At the RS-DDH level, triclinic C7H11NO5 (space group P-1) (+1% strain applied along the [010] axis) shows a calculated band gap of 5.5 eV. At the DD-r²SCANH level, C6H10Cl4N4Sn (space group P-1) (at 1 GPa) shows a calculated band gap of 3.6 eV. According to SCAN0, cubic Ba6SnO8 (space group Fm-3m) (under biaxial strain of -1.5% in the (001) plane) has a calculated band gap of 3.6 eV. According to HSE06 hybrid DFT, SnGeSi7C3 (space group Cm) has a calculated band gap of 0.0 eV. According to DFT-LDA, cubic CsNa2Bi (space group Fm-3m) (lattice fixed to that of CsNa2Sb) has a calculated band gap of 0.3 eV. As measured, unstrained Co (P63/mmc) has a band gap of 0 eV (a metal, no gap). According to DFT (PBEsol), hcp Co (space group P63/mmc) (-1.6% strain applied along the [1-100] axis) has a calculated band gap of 0.0 eV. At the HSE06 hybrid DFT level, monoclinic Fe3PtNi4 (space group C2/m) shows a calculated band gap of 0.0 eV. According to HSE06 hybrid DFT, tetragonal SrMgZnSi2 (space group P42/mmc) has a calculated band gap of 0.0 eV. At the r²SCAN-L level, monoclinic NbAu6Ag (space group C2/m) (-2.4% strain applied along the [001] axis) shows a calculated band gap of 0.0 eV. In the lab, Mg2SiO4 (forsterite, Pnma) shows a band gap of 7.8 eV. At the r2SCAN meta-GGA level, Mg2SiO4 (space group Cmc21) shows a calculated band gap of 5.7 eV. According to BLYP, IrCu4Al7 (space group Cmm2) (at 16 GPa) has a calculated band gap of 0.0 eV. At the HSE06+D3 level, triclinic C8H12S4 (space group P-1) (at a pressure of 1.5 GPa) shows a calculated band gap of 2.6 eV. At the evGW0@PBEsol level, Rb2CdGeSe4 (space group I-4) (I-4 order with 33% unlike pairs) shows a calculated band gap of 1.9 eV. According to HSEsol, tetragonal Sc3Ni2Cd (space group P4/mmm) has a calculated band gap of 0.0 eV. At the B1WC level, C10H14FeN4O12 (space group P-1) shows a calculated band gap of 1.8 eV. According to HSE06 hybrid DFT, BaAg2SbSi (space group I4mm) has a calculated band gap of 0.0 eV.